First-principles data

At the the study of a defect (r2SCAN, against HSE06's band edges) level, interstitial Cu in orthorhombic Y2W3O12 (Pbcn) shows a defect formation energy (DFE) with E_F at the center of the band gap, under defect-favoring growth conditions of 0.86 eV and an interstitial formation energy at mid-gap (elemental reference) of 0.63 eV. At the the study of a defect (r2SCAN, against HSE06's band edges, with one trapped carrier's self-interaction removed) level, interstitial calcium (Ca_{i}) in Sr2Hf3O8 (strontium hafnium oxide) (C2/m, No. 12) shows a defect formation energy (DFE) with E_F at the center of the band gap, under defect-favoring growth conditions of -0.65 eV and an interstitial formation energy at mid-gap (elemental reference) of -1.84 eV. At the the study of a defect (r2SCAN+rVV10, against HSE06's band edges) level, interstitial hydrogen (H_{i}) in RbBa2As5 (rubidium barium arsenide) (Cmc21, No. 36) shows a defect formation energy (DFE) with E_F at the center of the band gap, under defect-favoring growth conditions of 1.22 eV. At the the study of a defect (r2SCAN, against HSE06's band edges) level, Cr on Ge's site in Ag2CdGeS4 (Pna21) shows a defect formation energy (DFE) with E_F at the center of the band gap, under defect-favoring growth conditions of 0.98 eV. At the the study of a defect (r2SCAN+rVV10, against HSE06's band edges) level, a palladium substitutional on silver (Pd_{Ag}) in CsAgPSe3 (P21/c, No. 14) shows a defect formation energy (DFE) with E_F at the center of the band gap, under defect-favoring growth conditions of 0.97 eV. At the the study of a defect (r2SCAN, against HSE06's band edges) level, interstitial hydrogen (H_{i}) in Y3Ga5O12 (yttrium gallium garnet) (Ia-3d, No. 230) shows a defect formation energy (DFE) with E_F at the center of the band gap, under defect-favoring growth conditions of 0.61 eV. According to the study of a defect (r2SCAN, against HSE06's band edges, with one trapped carrier's self-interaction removed), interstitial Na in γ-Y2Si2O7 (P21/c) has a defect formation energy (DFE) with E_F at the center of the band gap, under defect-favoring growth conditions of 0.84 eV and an interstitial formation energy at mid-gap (elemental reference) of -0.08 eV. At the the study of a defect (r2SCAN, against HSE06's band edges) level, interstitial carbon (C_{i}) in BeGeN2 (Pna21, No. 33) shows a defect formation energy (DFE) with E_F at the center of the band gap, under defect-favoring growth conditions of 5.85 eV and an interstitial formation energy at mid-gap (elemental reference) of 5.85 eV. At the the study of a defect (r2SCAN+rVV10, against HSE06's band edges) level, interstitial H in Tl5Nb2S4Cl9 (Immm) shows a defect formation energy (DFE) with E_F at the center of the band gap, under defect-favoring growth conditions of 1.05 eV. At the the study of a defect (r2SCAN+rVV10, against HSE06's band edges) level, a chromium substitutional on silicon (Cr_{Si}) in dehydroxylated pyrophyllite (Al2Si4O11) (P-1, No. 2) shows a defect formation energy (DFE) with E_F at the center of the band gap, under defect-favoring growth conditions of 1.20 eV. At the the study of a defect (r2SCAN, against HSE06's band edges) level, a chromium substitutional on silicon (Cr_{Si}) in Zn2SiO4 (zinc silicate) (Pbca, No. 61) shows a defect formation energy (DFE) with E_F at the center of the band gap, under defect-favoring growth conditions of 1.07 eV. According to the study of a defect (r2SCAN, against HSE06's band edges), a scandium substitutional on silicon (Sc_{Si}) in Cu2ZnSiTe2Se2 (C2, No. 5) has a defect formation energy (DFE) with E_F at the center of the band gap, under defect-favoring growth conditions of 1.16 eV. At the the study of a defect (r2SCAN, against HSE06's band edges) level, interstitial lithium (Li_{i}) in AgHg2GaS4 (silver mercury gallium sulfide) (I-42m, No. 121) shows a defect formation energy (DFE) with E_F at the center of the band gap, under defect-favoring growth conditions of 0.22 eV and an interstitial formation energy at mid-gap (elemental reference) of -2.03 eV. According to the study of a defect (r2SCAN+rVV10, against HSE06's band edges), interstitial N in MgHgSeS (R3m) has a defect formation energy (DFE) with E_F at the center of the band gap, under defect-favoring growth conditions of 3.61 eV and an interstitial formation energy at mid-gap (elemental reference) of 2.58 eV. According to the study of a defect (r2SCAN, against HSE06's band edges), a lead substitutional on bismuth (Pb_{Bi}) in Bi2O2(SO4) (C2/c, No. 15) has a defect formation energy (DFE) with E_F at the center of the band gap, under defect-favoring growth conditions of 0.05 eV. According to the study of a defect (r2SCAN+rVV10, against HSE06's band edges), Bi on S's site in Ag2CdSnSe2S2 (C2) has a defect formation energy (DFE) with E_F at the center of the band gap, under defect-favoring growth conditions of 2.24 eV.